{"compound": "Si(100)-(2×1), with one Cl on each dimer atom", "system": "etch step (*Si)2SiCl2 + HCl(g) → (*Si)SiCl3 + *SiH (HCl breaking the Si-Si back bond; once the site has reacted with 1 Cl2), 1.18 nm² cell", "method": "HSE06-D3(BJ)//r2SCAN+rVV10 with a CCSD(T) cluster correction", "remark": "not checked against measurements; includes the strain of a crowded layer", "adsorption energy E_ads prior to reaction, with negative values for exothermic adsorption [eV]": -0.17, "E(product) − E(separated reactants) [eV]": -1.15}
{"compound": "α-cristobalite SiO2(101) with 4.9 single silanols per nm²", "system": "etch step (*O)3Si(SH) + H2O(g) → (*O)3Si(OH) + H2S(g) (H2O replacing SH), 1.63 nm² cell", "method": "HSE06-D3(BJ)//r2SCAN+rVV10", "remark": "not checked against measurements", "adsorption energy ΔE_ads of the unreacted species (more negative = more strongly bound) [eV]": -0.73, "relative energy of the separated products (separated reactants = 0) [eV]": -0.38, "ΔE_rxn from isolated reactants to adsorbed products (before desorption) [eV]": -0.76, "desorption energy E_des of the volatile product [eV]": 0.38}